Simulation summary

formula & symmetry & method & result & lab value \\
\hline
HoScS3 & R32 & PBEsol & energy of formation -2.00 eV per atom & - \\
CuCoMnF6 (copper cobalt manganese fluoride) & Pc, No. 7 & r2SCAN+U & density 4.85 g/cm³; energy above competing phases 33 meV/atom & - \\
Ti7Mo2Al3 intermetallic & I4/mmm, No. 139 & r²SCAN & density 5.18 g/cm³; energy above competing phases 25 meV/atom; cohesive energy 4.88 eV/atom; states at Fermi level 0.61 per eV per atom & - \\
WC-type vanadium nitride & P-6m2, No. 187 & PBE & density 6.27 g/cm³; cohesive energy 6.49 eV/atom; states at Fermi level 0.14 per eV per atom & VN (NaCl type, Fm-3m): cohesive energy 6.24 eV per atom; VN (cubic, Fm-3m): density 6.04 g/cm³ \\
Na3Ag(PO4)2 & C2/m, No. 12 & r²SCAN & volume 11.8 Å³ per atom & - \\
KRh2AsTe & P4/nmm, No. 129 & r²SCAN & density 6.37 g/cm³; energy above competing phases 124 meV/atom; cohesive energy 3.98 eV/atom; states at Fermi level 0.57 per eV per atom & - \\
Pa2V & P6/mmm & r²SCAN & shear modulus 94.2 GPa; Young's modulus 228 GPa & - \\
EuPdSn & Pnma & PBEsol & energy to lift an f electron into the empty bands, in the Hubbard-I limit 0.5 eV & - \\
iron oxyfluoride & P213, No. 198 & r2SCAN+U & density 4.95 g/cm³ & FeOF (rutile, P42/mnm): density 4.55 g/cm³ (single crystal, X-ray density, X-ray cell) \\
Li3Cr5NbF18 (lithium chromium niobium fluoride) & P321, No. 150 & r2SCAN+U & volume 11.7 Å³ per atom & - \\
CsSrAs & P4/nmm & r2SCAN+rVV10 & energy of formation -1.02 eV per atom & - \\
NiAg7OF & P-3m1, No. 164 & r²SCAN & net moment 0.00 μB per atom & - \\